First-principles data

Task: estimate the HSE06 result for the (Y_Al + V_N) complex in AlN (aluminum nitride) (charge -1, spin 1, about Cs symmetry, nucleus: Al with 3 N at 1.90 to 1.95 Å, 2.85 Å from the atom with the most spin) (remark: the ground state is unsure).
Answer: quadrupole coupling eQVzz/h of ²⁷Al 5.21 MHz, field-gradient asymmetry η 0.14, net spin on the atom (in its Voronoi cell) 0.281 electrons, net s spin on the atom (in its PAW sphere) 0.030 electrons, net p spin on the atom (in its PAW sphere) 0.052 electrons and net d spin on the atom (in its PAW sphere) 0.014 electrons

Task: estimate the PBEsol result for interstitial magnesium diffusion in hexagonal GeO2 (path: the lowest for long-range travel along one line, charge +2) (remark: not checked against measurements).
Answer: migration barrier 0.13 eV

Task: estimate the ωB97M-V/C-PCM//B3LYP-D4 result for the aqueous cleavage of the Sn-O bond of Sn(CH3)(OH)2-OSn(OH)2CH3 (a cluster model of a tin-oxo resist) by HO2⁻ (keeping its O-O bond) (3 further explicit waters, etchant at 1 mol/L, a path on which the metal first binds the new group) (remark: this method missed its lab check; includes the metal's uptake of water; the metal may hold too few waters; forms with a further bridge, which can be much lower, were left out).
Answer: Gibbs energy of the reactant complex relative to the separated reactants (25 °C) -78.4 kJ/mol, Gibbs energy of the first transition state relative to the separated reactants (Sn-O forms and 2 H transfers, 25 °C) -47.0 kJ/mol, Gibbs energy of the intermediate relative to the separated reactants (with the bond whole and a new group other than water on the metal, 25 °C) -67.8 kJ/mol and Gibbs energy of the second transition state relative to the separated reactants (Sn-O breaks, 25 °C) -44.3 kJ/mol

Task: estimate the LAK on r²SCAN geometries result for the O atom (of those within 4 Å) whose 1s level changes most at an O vacancy holding two H (charge 0) in amorphous In-Ga-Zn oxide (In:Ga:Zn = 1:1:4) (remark: such values missed their lab check; a learned potential made the glass; some sites include a lasting rearrangement of the glass).
Answer: size of the quadrupole coupling C_Q of ¹⁷O (mean over 6 sites) 2.38 MHz, size of the quadrupole coupling C_Q of ¹⁷O (lowest of 6 sites) 1.93 MHz, size of the quadrupole coupling C_Q of ¹⁷O (highest of 6 sites) 3.01 MHz and scatter (1σ) of the size of the quadrupole coupling C_Q of ¹⁷O (over 6 sites) 0.43 MHz

Task: estimate the rev-vdW-DF2 result for SiH2I2 on the Si-terminated PtSi(011) surface (axes b < a < c) with a precoverage of 15.8 Si per nm² (lateral cell area: 1.58 nm²) (remark: this method missed its lab check on clean surfaces; the search may have missed a lower arrangement of the layer; it binds differently on the clean surface).
Answer: change in adsorption energy from the clean surface (positive if weaker) -0.05 eV

Q: What does r²SCAN on r²SCAN+rVV10 geometries give for a V atom (in C6H14O3V; bonded to 3 O, and to 2 O of the surface) of the adsorbed product of the step O-H* + VO(OiPr)3 → O-VO(OiPr)2* + iPrOH on hydroxyl-covered monoclinic HfO2(-111) with OH densities of 2.3 nm⁻² (terminal) and 2.3 nm⁻² (bridging) (areal coverage of 0.76 per square nanometer) (remark: the product may have lower forms; less sure, as electrons probably drifted into a level that the hole pulls down)?
A: The Bader charge of V (with the core hole, counting its charge) is 1.90 e and the adsorbate's gain of Bader electrons with the core hole (which overstates the charge transfer) is 0.55.

Task: estimate the PBEsol result for Cu_6/4H-SiC(0001) with each topmost Si atom capped by one H (lowest-energy isomer identified, without surface reaction) (remark: the same calculation in r2SCAN+rVV10 missed its lab check; rests on an intact structure that is metastable against reacting with the surface).
Answer: binding energy per atom against isolated adatoms (positive if bound) 1.25 eV

Q: What does r²SCAN molecular dynamics give for the recoil ejection of Zn from the surface of rearranged form of amorphous InGaZnO4 with OH, then modified (added HF: 3.4 per nm²) (kick along the outward normal to the Zn atom, which has 3 Zn-O and 1 Zn-F bonds to the surface and lies 1.29 Å below the highest atom, 1.16 nm² cell at 0 K) (remark: not checked against measurements; may be off, as the trajectory didn't conserve energy well; a learned potential made the glass; from the kinematics of one elastic head-on hit from behind, so not a sputtering threshold)?
A: The minimum He ion energy to give the threshold recoil is 45.8 eV, the minimum Ne ion energy to give the threshold recoil is 13.8 eV, the minimum Ar ion energy to give the threshold recoil is 10.6 eV, the minimum Kr ion energy to give the threshold recoil is 10.1 eV, the minimum Xe ion energy to give the threshold recoil is 11.2 eV and the minimum electron energy to give the threshold recoil is 240 keV.

Q: What does rev-vdW-DF2//r²SCAN+rVV10 give for the reaction Hf* + F* + Hhfac(g) → Hf(hfac)* + HF(g) at a top Hf atom (originally bonded to 6 F; already out on the surface, 6.3 Å from its lattice site) on fluorine-terminated m-HfO2(-111) with a F surface density of 18.3 nm⁻² (after surface restructuring, in a cell of 1.31 nm²) (remark: not checked against measurements; the surface has many rebuilt forms, and lower ones may exist; the surface is metastable, as it has a lower form)?
A: The reaction energy of the ligand's uptake is -0.07 eV.

Task: estimate the HSE06 ΔSCF on r²SCAN+rVV10 geometries result for an F atom (bonded to C; one of 3 alike) of intact adsorbed CF3COOH on TiO2(101) (anatase, clean surface) (areal coverage of 0.86 per square nanometer) (remark: not checked against measurements).
Answer: core-level F 1s binding-energy shift (relative to F bonded to C in gaseous CF3COOH) -0.85 eV

Task: estimate the LAK on r²SCAN geometries result for an O atom (bonded to 2 In and 1 Ga; 2.59 Å from the defect) at an O vacancy holding one H (charge +1; as H on metal; the missing O was bonded to 2 In and 1 Ga; nearest metals Ga at 1.9 Å, In at 2.1 Å, In at 2.4 Å, Ga at 3.0 Å and In at 3.1 Å) in amorphous In-Ga oxide (In:Ga = 2:1) (remark: such values missed their lab check; a learned potential made the glass).
Answer: quadrupole coupling C_Q of ¹⁷O 2.70 MHz

Q: What does CCSD(T)//ωB97X-D3(BJ) give for the reaction of Mo(OH)F5 with H2O to form Mo(OH)2F4 and HF in the gas phase (remark: the same calculation in ωB97M-V missed its lab check on activation energies; its basis overbinds saddles with such heavy atoms, so the barrier is probably too low)?
A: The activation enthalpy at 298 K (from separated reactants, singlet path) is 43.6 kJ/mol.

Task: estimate the r²SCAN+rVV10 result for a C atom (in C3H7Cl2Si; bonded to 2 H and 2 C) of reacted Si(nPr)Cl3 (split into C3H7Cl2Si (on Cu and O) and Cl (on Cu)) on clean Cu2O(111) surface (areal coverage of 0.81 per square nanometer) (remark: another termination may be more stable; the surface is metastable, as it has a lower form; includes a rearrangement of the slab; other products may be lower).
Answer: shortest bond length C-H 1.09 Å, longest bond length C-H 1.10 Å, shortest bond length C-C 1.52 Å, longest bond length C-C 1.54 Å and height above the adsorbate-free surface's top heavy atom 2.5 Å

Q: What does rev-vdW-DF2 give for an ordered monolayer of the thiol C10H5F17S (R-SH → RS* + ½ H2, R = 1H,1H,2H,2H-perfluorodecyl) on bare CoSi2(111), ending in a Si-Co-Si trilayer (packing density 2.34 molecules/nm², 2 per supercell) (remark: this kind of calculation missed its lab check; such changes were mostly too negative)?
A: The change in work function on coating is -0.33 eV.

Task: estimate the HSE06+D3(BJ) result for an extra oxygen atom in an interstitial position near the boundary between HfO2 (amorphous) and MoS2 (monolayer) (0.1 Å into the monolayer MoS2 from interface 2, bonded to 3 Hf at charge +2, bonded to 3 Hf at charge -2) (remark: one site in one model; the defect moves or rebonds away from this site).
Answer: net spin moment (charge state +1) 1 μB, length of the O atom's shortest bond, to Hf (charge state +1) 2.080 Å, intrinsic atomic orbital (IAO) charge of the O atom (charge state +1) -0.77 e and largest Hirshfeld spin of one atom, on O (charge state +1) 0.56 μB

Task: estimate the r²SCAN with semicore states result for a Ga atom (bonded to 4 O at 1.85 to 1.93 Å) in amorphous In-Ga-Zn oxide (In:Ga:Zn = 4:1:1) (defect-free, quenched sample 6) (remark: such values missed their lab check; a learned potential made the glass; the sign means little, as η is near 1).
Answer: quadrupole coupling C_Q of ⁷¹Ga 17.3 MHz

Q: What does r²SCAN+rVV10 give for the band of the bend of GeH bonded to three Ge (4 modes per cell) beside the reacting site before the step B2H6(g) → BH3* + BH3(g) (at two bonded surface atoms (bare Ge and bare Ge)) on otherwise H-covered Ge(110) (1.4 nm² cell)?
A: The harmonic wavenumber (intensity-weighted mean) is 575 cm-1 and the harmonic wavenumber with D in place of H is 410 cm-1.

Q: What does LDA on r²SCAN+rVV10 geometries give for the 6-cation-layer rutile (P42/mnm) TiO2(110) slab in vacuum (2×1 cell, bare, 1 Ce_Ti per 38 Å² cell, dopants in the second cation layer) (remark: not checked against measurements)?
A: The solution energy (taking up fluorite CeO2 and giving off rutile TiO2) is 1.841 eV per Ce and the change on doping in the vacuum-level step (face near the dopants minus far face) is 0.38 eV.

Task: estimate the BEEF-vdW + harmonic transition-state theory on rescaled rev-vdW-DF2 geometries and vibrations result for inward transport of atomic fluorine at the ZrSi2 (021) facet terminated by silicon (axes c < a < b, the most weakly bound atom of an adsorbed layer of 9.8 F atoms/nm² (6 per cell), with the others left on the surface, from its most stable site up to 2.58 Å deep to that 2.58 to 5.16 Å deep) (remark: not checked against measurements; metastable, as a structure with a displaced host atom lies lower; the saddle leads to a state with another adatom moved).
Answer: log10 of the rate constant in s⁻¹ (200 °C) 5.6, log10 of the rate constant in s⁻¹ (300 °C) 6.9 and log10 of the rate constant in s⁻¹ (400 °C) 7.8

Q: What does ωB97M-V/SMD//B3LYP-D4 give for the breaking of the germanium–oxygen bond of Ge(OH)3-OSiH3, a cluster mimicking the oxide formed from SiGe, by the F⁻ ion in water (cluster-continuum, 1 added explicit waters, etchant at 1 M, addition–elimination via an adduct) (remark: this method missed its lab check; with so few waters the barrier may be far off)?
A: The Gibbs energy barrier at 25 °C (largest rise from the reactants or any minimum reached first) is 61.1 kJ/mol, the log10 of the Eyring rate per bond in s⁻¹ (25 °C, 1 mol/L of etchant) is 2.1 and the log10 of the second-order Eyring rate constant per bond in L mol⁻¹ s⁻¹ (25 °C, dilute limit) is 8.9.

Task: estimate the rev-vdW-DF2 result for the band of the skeletal bend at C bonded to O, two Ru and W (mixed with the skeletal bend at Ru bonded to C, O and 9 Ru; the 3rd highest in wavenumber of 3 such; one mode per cell) at the reacting site before the step W(CO)5* → W(CO)4* + CO* (earlier: W(CO)6 dissociates at its bond to CO) on uncovered (0001) face of ruthenium (A_cell = 1.0 nm²) (remark: such values missed their lab check in r2SCAN+rVV10).
Answer: harmonic wavenumber 349 cm-1

Task: estimate the HSE06 result for Ca on Zr's site next to Ta on Zr's site in monoclinic ZrO2 (space group P21/c) (charge -2, spin 1/2, about C1 symmetry, nucleus: Zr with 7 O at 2.07 to 2.27 Å, 3.46 Å from the atom with the most spin).
Answer: net spin on the atom (in its Voronoi cell) 0.014 electrons, net s spin on the atom (in its PAW sphere) 0.002 electrons and net d spin on the atom (in its PAW sphere) 0.010 electrons

Q: What does PBEsol on r²SCAN geometries give for solute Ta atoms in Nb4N3 (niobium nitride) (space group I4/mmm, no. 139) (element-rich limits at μi = μi(pure element) or where a vacancy formation energy reaches zero, other compounds neglected) (remark: the same calculation in r2SCAN missed its lab check)?
A: The equilibrium activation energy of diffusion by Nb vacancies, from its most stable site (Nb-rich) is 5.57 eV and the equilibrium activation energy of diffusion by Nb vacancies, from its most stable site (N-rich) is 3.54 eV.

Q: What does r2SCAN give for the point defect Sc_Nb in NbN (niobium nitride) (space group P-6m2, no. 187) (remark: not checked against measurements)?
A: The solution energy (against bulk Sc and bulk Nb) is -0.08 eV.

Q: What does rev-vdW-DF2//r²SCAN+rVV10 give for the reaction O-H* + O-Al(NMe2)2* → (O)2Al(NMe2)* + HNMe2 (later ligand exchange; following O-H* + Al(NMe2)3 → O-Al(NMe2)2* + HNMe2; the grafted Al is bonded to one O and one OH of the surface) on amorphous SiO2 surface with 4.1 OH groups per square nanometer (lateral cell size 1.45 nm²) (remark: not checked against measurements; may be largely strain; one patch of a glass that a learned potential made)?
A: The reaction energy (to the separated products) is 1.20 eV, the reaction energy (to the adsorbed products, before desorption) is -0.49 eV and the desorption energy of the gaseous product is 1.69 eV.

Q: What does RPBE//rev-vdW-DF2 give for PF3 adsorbed on Al/Rh-terminated RhAl(110) precovered with 7.9 P per nm² (1.01 nm² cell) (remark: the same calculation in rev-vdW-DF2 missed its lab check on clean surfaces; the layer has a lower arrangement that the search missed; the search may have missed a lower arrangement of the layer; it binds differently on the clean surface)?
A: The change in adsorption energy from the clean surface (positive if weaker) is 1.35 eV.

Q: What does PBE0-D3(BJ)/SMD//B3LYP-D4 give for Si–O bond cleavage in Si(OSiH3)(OH)2-OSiH3 (a cluster model of SiO2) by HF2⁻ in aqueous solution (6 added explicit waters, c(etchant) = 1 mol/L, along the associative path) (remark: this method missed its lab check)?
A: The Gibbs energy barrier at 25 °C (largest rise from the reactants or any minimum reached first) is 45.9 kJ/mol and the log10 of the Eyring rate per bond in s⁻¹ (25 °C, 1 mol/L of etchant) is 4.7.

Task: estimate the HSE06 result for interstitial O near the interface of orthorhombic Hf0.5Zr0.5O2(100) on amorphous SiO2 (3.0 Å into the orthorhombic Hf0.5Zr0.5O2 from interface 2, bonded to 1 Hf + 2 Zr at charge +1, bonded to 1 Hf + 2 Zr at charge -2) (remark: one site in one model; includes a wider rearrangement of the stack; the defect moves or rebonds away from this site; its depth differs with its charge; this method missed its lab check).
Answer: effective correlation energy U (charge 0) 1.62 eV

Q: What does r²SCAN+rVV10 give for the reaction La-O + H2 → La-H + H-O of one molecule with one La-O bond in a-La2O3 (transition state at a representative La–O bond (2.31 Å), attacked La environment 5 O, leaving O environment 4 La at 98°, 103° and 124° to the bond) (remark: a learned potential made the glass; other bonds change too; the attacked bond doesn't fully break)?
A: The imaginary wavenumber with the rest of the glass held still is 388 cm-1, the distance from the attacked La to the leaving O is 2.43 Å, the distance from the attacked La to the molecule's attacking H is 2.54 Å, the distance from the molecule's attacking H to the transferred H is 0.88 Å and the distance from the leaving O to the transferred H is 1.40 Å.

Q: What does RPBE on rescaled r²SCAN geometries give for the point defect N_i in Au (space group Fm-3m, no. 225) (p(N2) = 1 bar, compound formation neglected) (remark: the same calculation in r2SCAN missed its lab check on heats of solution)?
A: The log10 of the solubility in N atoms per host atom (100 °C) is -59.0, the log10 of the solubility in N atoms per host atom (400 °C) is -34.5 and the log10 of the solubility in N atoms per host atom (800 °C) is -23.1.

Q: What does HSE06 give for a C atom (bonded to 3 Si at 1.87 to 2.00 Å and 1 P at 1.90 Å; bonded to the added P; 1.3 Å into the 4H-SiC from the interface at the Si face (0001) of 4H-SiC) at a Si dangling bond (backed by three C) with P in place of the Si (charge 0; 0.5 Å into the 4H-SiC from the interface at the Si face (0001) of 4H-SiC) in a stack of model 3 of a 4H-SiC slab with SiO2-covered polar surfaces (remark: one small model of the interface)?
A: The intrinsic-atomic-orbital (IAO) charge of C (ground state) is -0.93 e.

Task: estimate the CCSD(T) with measured sublimation enthalpies and rev-vdW-DF2's formation energy of the solid result for the reaction Ti(CH3)Cl3(g) + 2 SiH3Cl(g) → TiSi2(s) + CH4(g) + 5 HCl(g).
Answer: reaction enthalpy at 298 K 1.82 eV